crystal, method, result
rhombohedral InSe(0001) covered by Mg(0001), r²SCAN+rVV10, shortest distance across 2.86 Å; interface dipole -0.418 eV
ZnTe(110) covered by Ga(111), r²SCAN+rVV10, shortest distance across 2.48 Å; interface dipole -0.352 eV
"P63/mmc NiSb(10-10) on F-43m AlP(110), fit 4", r²SCAN+rVV10, shortest distance across 2.41 Å; interface dipole -0.0873 eV
CaCN2(01-12) covered by SrGa4(112), r²SCAN+rVV10, shortest distance across 2.17 Å; interface dipole 1.22 eV
Cu2ZnSnSe4(100) covered by LaCuO3(01-12), r²SCAN+rVV10, shortest distance across 1.79 Å; interface dipole 1.71 eV
GeS(100) covered by Sb(0001), r²SCAN+rVV10, shortest distance across 3.37 Å; interface dipole -0.0545 eV
InGaSb2(100) [zincblende (110)] covered by Ti2O3(0001), r²SCAN+rVV10, shortest distance across 2.70 Å; interface dipole -0.951 eV
BaHfN2(001) covered by SrHg(110), r²SCAN+rVV10, shortest distance across 2.71 Å; interface dipole 1.84 eV
Si(111) covered by K3Bi(0001), r²SCAN+rVV10, shortest distance across 2.71 Å
AlInP2(001) [zincblende (100)] covered by cubic C(100), r²SCAN+rVV10, shortest distance across 1.82 Å
Si2CN4(100) covered by Ru(0001), r²SCAN+rVV10, shortest distance across 2.08 Å; interface dipole -0.0443 eV
"Ge(100) covered by Ca(100), lattice match 2", r²SCAN+rVV10, shortest distance across 2.92 Å; interface dipole -1.28 eV
Ba2ZrO4(001) covered by RuB2(110), r²SCAN+rVV10, shortest distance across 1.34 Å; interface dipole 2.97 eV
"I41md TaAs(103) on R-3m CdCN2(01-12), fit 2", r²SCAN+rVV10, shortest distance across 2.12 Å; interface dipole 0.568 eV
"Fddd TiSi2(010) on I4/mmm Nd2O2Te(103), fit 2", r²SCAN+rVV10, shortest distance across 1.78 Å; interface dipole 1.25 eV
SrSnO3(001) covered by TaC(100), r²SCAN+rVV10, shortest distance across 1.97 Å; interface dipole -0.351 eV